Calculations on the (110) surface of Cd2SnO4 (space group C2/m) (12.5 Å film) with mBEEF (remark: doubtful: it includes the strain energy of another functional's geometry) yield a surface energy of 0.50 J/m2.

With DFT (r2SCAN), we obtain for hafnium tantalum niobium carbide (Hf2Ta2NbC5) (space group #139) a density of states within about 0.4 eV of the Fermi level of 0.279 states/eV per atom.

Calculations on the (001) face of vanadium(III) oxyfluoride (VOF) (space group #92) (12.1 Å film) with r²SCAN+D3(BJ) yield a largest spin moment on one atom of 1.745 μB.

Calculations on the neutral copper vacancy in MgCu2Zn10 intermetallic (space group #2) (26-atom cell) with DFT (PBEsol) yield a density of states within about 0.4 eV of the Fermi level of 0.302 states/eV per atom.